Computed values

Formula	Space group	Method	Incompressibility [GPa]
trigonal CaLaIr	P3m1, no. 156	PBEsol	29
orthorhombic GaAl₂B₂As₅	Imm2, no. 44	PBEsol	90
orthorhombic HfZr₂In₉	Fmmm, no. 69	PET-OMat-S (machine-learned potential)	62
orthorhombic LiNi₂AsP	Cmcm, no. 63	r²SCAN	107
Cd2Zn3S4Se	Imm2	PET-OMat-S (machine-learned potential)	59
triclinic ZnAlGaSe₃Te	P1, no. 1	PBEsol	40
orthorhombic CsSnH	Ama2, no. 40	PET-OMAD-S (machine-learned potential)	11
cubic W₂Rh	Fd3̄m, no. 227	PBEsol	264
hexagonal Lu₄SnN₂S	P6̄m2, no. 187	PET-MAD-S 1.6 (machine-learned potential)	114
tetragonal La₄Zn₂O	I4/mmm, no. 139	HSE06	57
monoclinic K₃NaN₄I₂	Cm, no. 8	PBEsol	13
tetragonal Zn₂Cd₃Te₅	I4̄m2, no. 119	PET-OMat-S (machine-learned potential)	37
BeMg3S2Se2	R3m	PBEsol	58
rhombohedral La₂GaSe	R3̄m, no. 166	MACE-MPA-0 (machine-learned potential)	55
Pd6Ge2Si	P-6	PBEsol	180
orthorhombic In₂Al₂GaP₄As	Imm2, no. 44	PET-OMat-S+D3(BJ) (machine-learned potential)	73
AgCuTl2Te4	I-4	PBEsol	43
triclinic Co₃Pt₆Ni₂Pd	P1̄, no. 2	MACE-MPA-0 (machine-learned potential)	226
trigonal W₃Mo₃Al₂C₄	P3̄m1, no. 164	PBEsol	243
cubic Cr₂Pt	Fd3̄m, no. 227	optPBE-vdW	246
Ta3Nb2Zn	P4/mmm	PBEsol	187
rhombohedral Mg₃Al₂Se₆	R3, no. 146	PET-OMat-S (machine-learned potential)	35
orthorhombic Al₂BAs₂Sb	Imm2, no. 44	PBEsol	80
tetragonal VNi	P4/mmm, no. 123	HSE06	229